{"formula": "N_O defect in a-Ga-Zn-O (Ga/Zn = 2/1)", "xc": "HSE06", "remark": "a learned potential made the glass; not checked against measurements, and a related check on crystals missed", "site-to-site standard deviation of the +1/-1 thermodynamic transition level [eV]": 0.22, "standard deviation across defect sites of the +1/-1 thermodynamic transition level measured from the valence band edge [eV]": 0.29}
{"formula": "one H substituting for O in amorphous In-W-Zn oxide (In:W:Zn = 3:1:2)", "xc": "HISS", "remark": "a learned potential made the glass; not checked against measurements; single trapped electrons weren't searched, and may be lower in hybrids; at some sites another trap is over 1 eV lower", "site-to-site standard deviation of the +1/-1 thermodynamic transition level [eV]": 0.36, "SD of the (+1/-1) CTL over sites, with any downhill hop taken in both charge states [eV]": 0.37}
{"formula": "one H substituting for O in amorphous In-Ga-Sn oxide (In:Ga:Sn = 1:1:1)", "xc": "HSE06", "remark": "a learned potential made the glass; not checked against measurements; the RPA puts such levels lower in energy; some of its traps are shallow in r2SCAN, and may ionise in a larger cell; at some sites another trap is over 1 eV lower", "site-to-site standard deviation of the +1/-1 thermodynamic transition level [eV]": 0.24, "SD of the (+1/-1) CTL over sites, with any downhill hop taken in both charge states [eV]": 0.34}
{"formula": "H interstitial in an amorphous Sn-Zn mixed oxide (Sn:Zn = 1:1 by moles of metal)", "xc": "HSE06", "remark": "a learned potential made the glass; not checked against measurements; the RPA puts such levels lower in energy", "standard deviation of ε(+1/-1) across sites (hydride only for q = -1) [eV]": 0.18}
{"formula": "H-occupied O vacancy in amorphous In-Zn oxide with In:Zn = 5:1", "xc": "HISS", "remark": "a learned potential made the glass; not checked against measurements; some of its traps are shallow in r2SCAN, and may ionise in a larger cell; leaves out sites that trap nothing; at some sites another trap is over 1 eV lower", "site-to-site standard deviation of the +1/-1 thermodynamic transition level [eV]": 0.30}
{"formula": "F_O defect in a-Ga-Zn-O (Ga/Zn = 1/2)", "xc": "HSE06", "remark": "a learned potential made the glass; not checked against measurements; some of its traps are shallow in r2SCAN, and may ionise in a larger cell", "site-to-site standard deviation of the +1/-1 thermodynamic transition level [eV]": 0.27}
{"formula": "chlorine-on-oxygen substitutional defect in amorphous indium-gallium-zinc oxide (In:Ga:Zn molar ratio of 4:2:3)", "xc": "HISS", "remark": "a learned potential made the glass; not checked against measurements; some of its traps are shallow in r2SCAN, and may ionise in a larger cell", "site-to-site standard deviation of the +1/-1 thermodynamic transition level [eV]": 0.08}
{"formula": "H interstitial in an amorphous In-Sc mixed oxide (In:Sc = 5:1 by moles of metal)", "xc": "HISS", "remark": "a learned potential made the glass; not checked against measurements", "standard deviation of ε(+1/-1) across sites (hydride only for q = -1) [eV]": 0.19}